DFT-PBEsol gives a neutral vacancy on the Mg sublattice (V_Mg) in MgRh2NiC (#123) (30 atoms per supercell) a D(E) averaged from about 0.4 eV below to about 0.4 eV above EF of 0.608 states/eV per atom.
DFT-r2SCAN gives Co substituting for Mg (Co_Mg) in Mg6Si2N (#225) (1-in-48 replacement) a D(E) averaged from about 0.4 eV below to about 0.4 eV above EF of 0.345 states/eV per atom, a near-EF spin polarization of -1.02 %, a net spin magnetic moment per cell of 2.189 Bohr magnetons and a maximum atom-resolved spin moment of 1.782 Bohr magnetons.
DFT-HSE06 predicts that a neutral vacancy on the La sublattice (V_La) (next to 4 As and 2 Se) in La4As3Se (#13) (32 atoms per supercell) has a D(E) averaged from about 0.4 eV below to about 0.4 eV above EF of 0.132 states/eV per atom.
HSE12s gives Nb2Mn3Rh (P63/mmc) (remark: doubtful: it relaxed to a cell whose proportions differ from the given one's by over 8%) a D(E) averaged from about 0.4 eV below to about 0.4 eV above EF of 0.565 states/eV per atom.
LAK gives Mg3Pt3In2 (P63/mcm) a D(E) averaged from about 0.4 eV below to about 0.4 eV above EF of 0.330 states/eV per atom.
r2SCAN+SOC gives Zr4AsN2S (#187) a D(E) averaged from about 0.4 eV below to about 0.4 eV above EF of 0.347 states/eV per atom.
r2SCAN+rVV10 gives I substituting for S (I_S) (site 4 of 7) in TaW3S7Te (#156) (1-in-28 replacement) a D(E) averaged from about 0.4 eV below to about 0.4 eV above EF of 0.272 states/eV per atom.
DFT-HSE06 predicts that As substituting for Ge in Mg3PdAl3Ge2 (P-62m) (25% As) has a D(E) averaged from about 0.4 eV below to about 0.4 eV above EF of 0.141 states/eV per atom.
WC gives a sheet of TiNbMoS6 (remark: doubtful: the average over energy may be far from the value at the Fermi level itself, and can even change the other way) a D(E) averaged from about 0.4 eV below to about 0.4 eV above EF of 0.637 states/eV per atom.
HSEsol gives a neutral Ti vacancy in TiAl7 (Fm-3m) (32-atom cell) a D(E) averaged from about 0.4 eV below to about 0.4 eV above EF of 0.428 states/eV per atom.
rev-vdW-DF2 gives Li substituting for Au in SrAuSi (P-6m2) (1 in 8) a D(E) averaged from about 0.4 eV below to about 0.4 eV above EF of 0.544 states/eV per atom.
DFT-r2SCAN gives Sc2AgZn (#51) a D(E) averaged from about 0.4 eV below to about 0.4 eV above EF of 0.765 states/eV per atom.
DFT-PBEsol gives a neutral Ta-on-Pt antisite defect (Ta_Pt) in TaFePt2 (#139) (36 atoms per supercell) a D(E) averaged from about 0.4 eV below to about 0.4 eV above EF of 0.685 states/eV per atom, a near-EF spin polarization of -31.66 %, a net spin magnetic moment per cell of 17.25 Bohr magnetons and a maximum atom-resolved spin moment of 2.268 Bohr magnetons.
r2SCAN+SOC predicts that Mo substituting for Hf in HfRhNiZn (I-4m2) (1 in 8) has a D(E) averaged from about 0.4 eV below to about 0.4 eV above EF of 0.413 states/eV per atom.
r2SCAN+rVV10 predicts that Ir4Ni2Pd3 (#71) has a D(E) averaged from about 0.4 eV below to about 0.4 eV above EF of 1.406 states/eV per atom and an E_mix (ref. Ir4Ni5 and Ir4Pd5, both I4/mmm) of 33.15 meV atom⁻¹.
AM05 gives Ta5AlSi2 (#140) a D(E) averaged from about 0.4 eV below to about 0.4 eV above EF of 0.294 states/eV per atom.
DFT-r2SCAN predicts that TaV4Pd (#65) has a D(E) averaged from about 0.4 eV below to about 0.4 eV above EF of 0.935 states/eV per atom and an E_mix (ref. V5Pd and Ta5Pd, both Cmmm) of 22.70 meV atom⁻¹.
PBEsol+SOC predicts that Fe substituting for Nb (Fe_Nb) (4-fold site) in Nb3Si2 (#127) (Fe doping level: 16.7%) has a D(E) averaged from about 0.4 eV below to about 0.4 eV above EF of 0.638 states/eV per atom, a net spin magnetic moment per cell of 1.92 Bohr magnetons, a maximum atom-resolved spin moment of 1.976 Bohr magnetons and a maximum on-site orbital magnetic moment (absolute value) of 0.088 Bohr magnetons.
DFT-PBEsol predicts that TaW3Mo8 (#71) has a D(E) averaged from about 0.4 eV below to about 0.4 eV above EF of 0.541 states/eV per atom, a G_VRH of 130.0 GPa, a Young's modulus (Voigt–Reuss–Hill average) of 338.6 GPa, an isotropic Poisson ratio (VRH) of 0.302, a polycrystalline longitudinal sound velocity of 5.866 km/s and a shear sound speed (polycrystalline) of 3.124 km/s.
r2SCAN+rVV10 gives V5Si3 (P63/mcm) a D(E) averaged from about 0.4 eV below to about 0.4 eV above EF of 0.700 states/eV per atom, a near-EF spin polarization of 7.98 % and a maximum atom-resolved spin moment of 0.746 Bohr magnetons.
DFT-r2SCAN predicts that Pb substituting for Mg (Pb_Mg) in Mg4IrCu (#97) (1-in-32 replacement) has a D(E) averaged from about 0.4 eV below to about 0.4 eV above EF of 0.291 states/eV per atom.
SOGGA11 predicts that Sr7CaRu4Ga4 (#160) has a D(E) averaged from about 0.4 eV below to about 0.4 eV above EF of 0.690 states/eV per atom.
optPBE-vdW predicts that Se substituting for P (Se_P) (next to 2 Al and 2 In) in In4Al2N3P3 (#8) (1-in-9 replacement) has a D(E) averaged from about 0.4 eV below to about 0.4 eV above EF of 0.084 states/eV per atom.
DFT-HSE06 gives VRuCoPt (Pmmm) a D(E) averaged from about 0.4 eV below to about 0.4 eV above EF of 0.381 states/eV per atom.